1. monoclinic HfO2 (P21/c, #14), Co interstitial (Co_i), charge +3, spin 1, about Ci symmetry, nucleus: O with 3 Hf at 2.07 to 2.08 Å, 3.64 Å from the atom with the most spin, mean of 2 alike: r²SCAN on HSE06 geometries (remark: in a test radical the isotropic part was over 25% off the all-electron value) isotropic ¹⁷O hyperfine coupling a -1.03 MHz, axial ¹⁷O hyperfine coupling b (A∥ = a + 2b) -0.96 MHz
2. alpha-quartz SiO2 (P3221, #154), Ge–N defect pair (GeSi–NO), charge +1, spin 1, about C1 symmetry, nucleus: O with 1 Si at 1.63 Å and 1 Ge at 1.71 Å, 2.7 Å from the atom with the most spin: HSE06 hybrid DFT isotropic ¹⁷O hyperfine coupling a -8.07 MHz, axial ¹⁷O hyperfine coupling b (A∥ = a + 2b) -2.87 MHz, quadrupole coupling eQVzz/h of ¹⁷O -6.75 MHz, field-gradient asymmetry η 0.38, net spin on the atom (in its Voronoi cell) 0.032 electrons, net s spin on the atom (in its PAW sphere) 0.002 electrons
3. sapphire (Al2O3), As incorporated on the O sublattice (AsO), charge 0, spin 1/2, about C2 symmetry, nucleus: O with 4 Al at 1.85 to 1.95 Å, 2.96 Å from the atom with the most spin, mean of 2 alike: r²SCAN on HSE06 geometries (remark: in a test radical the isotropic part was over 25% off the all-electron value) isotropic ¹⁷O hyperfine coupling a -9.34 MHz, axial ¹⁷O hyperfine coupling b (A∥ = a + 2b) -2.56 MHz
4. InGaZnO4 (P2/m), interstitial N, Ga and Zn ordered in rows, charge +1, spin 1, about Cs symmetry, nucleus: O with 1 N at 1.24 Å, 1 Ga at 2.11 Å and 1 In at 2.31 Å, 1.24 Å from the atom with the most spin: DD-PBE0 on HSE06 geometries (remark: this charge is never the stable one) isotropic ¹⁷O hyperfine coupling a -23.5 MHz, axial ¹⁷O hyperfine coupling b (A∥ = a + 2b) 25.5 MHz, quadrupole coupling eQVzz/h of ¹⁷O -6.73 MHz, net spin on the atom (in its Voronoi cell) 0.548 electrons
5. ordered Hf0.5Zr0.5O2 (Pc, #7), Ga incorporated on the Hf sublattice (GaHf), polar orthorhombic phase, Hf and Zr in alternate (001) planes, charge -2, spin 1/2, about C1 symmetry, nucleus: O with 2 Zr at 2.11 to 2.17 Å, 1 Hf at 2.18 Å and 1 Ga at 2.28 Å, 2.28 Å from the atom with the most spin: HSE06 hybrid DFT (remark: this charge is never the stable one) isotropic ¹⁷O hyperfine coupling a -84.1 MHz, axial ¹⁷O hyperfine coupling b (A∥ = a + 2b) -5.68 MHz, quadrupole coupling eQVzz/h of ¹⁷O 0.73 MHz, field-gradient asymmetry η 0.75, net spin on the atom (in its Voronoi cell) 0.057 electrons, net s spin on the atom (in its PAW sphere) 0.009 electrons